Computed values

1. B9 O1 in Cmcm: DFT-r2SCAN volumetric mass density 2.57 g/cc, energy above the convex hull of competing phases 13 meV/atom, atomisation energy per atom 6.34 eV atom⁻¹